compound & symmetry & case & functional & remark & result \\
\hline
Li2MgZnAs2 & P-4m2 & - & DFT-HSE06 & - & unit cell dimension a 4.279 angstrom; c lattice constant 6.055 angstrom; density 3.795 g/cm^3; avg. NN distance r$_{NN}$ 2.612 angstrom; average distance between Zn and its 4 nearest neighbours 2.593 angstrom \\
HfTiGe2Te2 & P4mm & - & PBEsol+DMFT & - & maximum dynamically screened moment of a d shell in the paramagnetic state 0.057 μ_B; largest instantaneous d-shell moment m$_{inst}$ 1.620 μ_B; quasi-particle mass in units of the bare band mass 1.085 \\
La3In2 & Immm & -2.4% biaxial strain in the (010) plane & DFT-PBEsol & without LO-TO splitting & top zone-centre optical mode 159 cm^-1 \\
Fe$_{2}$Al & P$\bar{3}$m1, no. 164 & - & HSEsol & - & calculated band-gap energy 0.00 eV \\